Simulation summary

tetragonal Hf4SnSrBa2O12 (I4/mmm) by DFT-PBE → crystal density 7.963 g/cm³, average distance from each atom to its closest neighbor 2.248 Å, a 5.892 Å, c lattice constant 16.66 Å, mean Sr–neighbor distance (12 nearest neighbors) 2.924 Å, mean Sn–neighbor distance (12 nearest neighbors) 2.937 Å
triclinic InAl3B2N6 (P1) by DFT-PBEsol → crystal density 4.465 g/cm³, average distance from each atom to its closest neighbor 1.712 Å, a 4.761 Å, lattice parameter b 5.201 Å, c lattice constant 5.216 Å, mean In–neighbor distance (4 nearest neighbors) 2.136 Å
MgCd5S6 (P31m) by DFT-PBEsol → crystal density 4.414 g/cm³, average distance from each atom to its closest neighbor 2.492 Å, a 7.116 Å, c lattice constant 6.681 Å, mean Cd–neighbor distance (4 nearest neighbors) 2.526 Å, mean Mg–neighbor distance (4 nearest neighbors) 2.448 Å
rhombohedral SnSc2PbO6 (R3) by DFT-r2SCAN → crystal density 6.468 g/cm³, average distance from each atom to its closest neighbor 2.102 Å, a 5.553 Å, c lattice constant 14.76 Å, mean Sc–neighbor distance (6 nearest neighbors) 2.148 Å
tetragonal Li6HgAg (P4/mmm) by DFT-PBE → crystal density 4.243 g/cm³, average distance from each atom to its closest neighbor 2.807 Å, mean Hg–neighbor distance (8 nearest neighbors) 2.823 Å, mean Ag–neighbor distance (8 nearest neighbors) 2.802 Å
cubic Mg2KCsF6 (Fm-3m) by DFT-PBEsol → crystal density 4.059 g/cm³, average distance from each atom to its closest neighbor 2.215 Å, a 8.181 Å, mean K–neighbor distance (12 nearest neighbors) 2.892 Å, mean Cs–neighbor distance (12 nearest neighbors) 2.892 Å
monoclinic AlGa2Sb2As (Cm) by DFT-PBEsol → crystal density 5.029 g/cm³, average distance from each atom to its closest neighbor 2.538 Å, a 18.35 Å, lattice parameter b 4.234 Å, c lattice constant 8.473 Å, lattice parameter β (conventional cell) 103.4 deg
monoclinic NbTaY2O8 (P2) by DFT-PBE → crystal density 6.420 g/cm³, average distance from each atom to its closest neighbor 1.982 Å, a 5.140 Å, lattice parameter b 5.501 Å, c lattice constant 5.335 Å, lattice parameter β (conventional cell) 96.25 deg
zircon-type ScAsO4 (I4_1/amd) by DFT-PBE → crystal density 4.273 g/cm³, average distance from each atom to its closest neighbor 1.785 Å, a 6.809 Å, c lattice constant 6.164 Å, mean As–neighbor distance (4 nearest neighbors) 1.707 Å [expt.: a = 6.71, c = 6.113 Å (zircon)]
PdTeSe (P3m1) by DFT-PBEsol → crystal density 8.094 g/cm³, average distance from each atom to its closest neighbor 2.598 Å, mean Te–neighbor distance (3 nearest neighbors) 2.652 Å, mean Se–neighbor distance (3 nearest neighbors) 2.572 Å
monoclinic TiHf2ZrN4 (Cm) by DFT-PBEsol → crystal density 10.42 g/cm³, average distance from each atom to its closest neighbor 2.197 Å, a 10.41 Å, lattice parameter b 3.144 Å, c lattice constant 5.460 Å, lattice parameter β (conventional cell) 100.0 deg
cubic GeC7 (P-43m) by DFT-PBE → crystal density 4.506 g/cm³, average distance from each atom to its closest neighbor 1.655 Å, a 3.865 Å, mean C–neighbor distance (4 nearest neighbors) 1.658 Å, mean Ge–neighbor distance (4 nearest neighbors) 1.816 Å
tetragonal MgGeP2 (I-42d) by DFT-r2SCAN → crystal density 3.000 g/cm³, average distance from each atom to its closest neighbor 2.382 Å, a 5.757 Å, c lattice constant 10.62 Å, mean Ge–neighbor distance (4 nearest neighbors) 2.331 Å [expt.: MgGeP2 (sphalerite, F-43m): density = 2.92 g/cm³ (298 K, X-ray)]
orthorhombic BeBrCl (Ima2) by r2SCAN+D3(BJ) → crystal density 2.841 g/cm³, average distance from each atom to its closest neighbor 2.080 Å, a 5.358 Å, lattice parameter b 5.409 Å, c lattice constant 10.03 Å, mean Cl–neighbor distance (2 nearest neighbors) 2.025 Å
monoclinic Al2Sc3YN6 (C2) by DFT-PBE → crystal density 4.485 g/cm³, average distance from each atom to its closest neighbor 2.139 Å, a 5.534 Å, lattice parameter b 9.384 Å, c lattice constant 5.526 Å, lattice parameter β (conventional cell) 111.0 deg
monoclinic HgCd3STeSe2 (Cm) by DFT-PBEsol → crystal density 6.167 g/cm³, average distance from each atom to its closest neighbor 2.602 Å, a 8.655 Å, lattice parameter b 8.681 Å, c lattice constant 6.131 Å, lattice parameter β (conventional cell) 90.03 deg